Simulation summary

Task: estimate the PBEsol result for intermetallic Y$_5$RuAg$_4$ (No. 123).
Answer: mean atomic volume 22.1 A^3/atom

Task: estimate the r²SCAN result for neutral Y on the Sc site in intermetallic Mg$_2$Y$_3$Sc (No. 123) (54-atom cell).
Answer: N(E) within ~0.4 eV of E$_F$ 1.243 states/eV per atom

Task: estimate the r²SCAN result for the (010) intermetallic Ti$_2$Ni surface (No. 63) (8.6 Å film).
Answer: surface energy per unit area 2.35 J/m²

Task: estimate the HSEsol result for Ta on the Pt site in Cu3Au-type Pt$_3$V (1 in 24).
Answer: N(E) within ~0.4 eV of E$_F$ 0.367 states/eV per atom, spin polarization around the Fermi energy 32.14 %, net spin magnetic moment per cell 14.61 Bohr magnetons and maximum spin magnetic moment on a single atom 1.909 Bohr magnetons